Calculated properties

1. amorphous In-Ga-Zn oxide (In:Ga:Zn = 2:3:1), O atom (neighbours Ga at 1.84 Å (which has 4 O), In at 2.17 Å (5 O), In at 2.45 Å (5 O), In at 2.47 Å (6 O); 2.49 Å from the defect) at an O vacancy holding two H (charge 0; as two H on metals; the missing O was bonded to 1 In and 2 Ga; nearest metals Ga at 1.8 Å, In at 2.2 Å, Ga at 2.4 Å, Ga at 3.4 Å and Ga at 3.8 Å): HSE06 ΔSCF on r2SCAN geometries (remark: not checked against measurements; a learned potential made the glass) O 1s chemical shift in binding energy, referenced to the average of all O sites in the defect-free film -0.44 eV